First-principles data

formula  space group  system  theory  calculated minimum vertical band gap [eV]  experiment
monoclinic SrZn2F6  No. 12  +2.4% biaxial strain in the (001) plane, other dimensions held  DFT (PBEsol)  4.625  -
LiYSe2  I41/amd  on the lattice of LiYS2  HSEsol+SOC  1.733  -
KSnH  Ama2  -  DFT (LDA)  0.328  -
Li4PbSb2  R-3m  -  DFT (PBEsol)  1.073  -
cubic ScIn3N4  No. 215  -  hybrid DFT (HSE06)  2.083  -
tetragonal silver thiogallate  -  +1.5% uniaxial strain along [001]  N12  1.425  unstrained AgGaS2 (I-42d): band gap 2.7 eV (300 K, thermal gap)
orthorhombic CaAu2GeS4  No. 23  -  GW (G0W0@HSE06)  3.047  -
trigonal RaMgPH  No. 156  -  hybrid DFT (HSE06)  3.026  -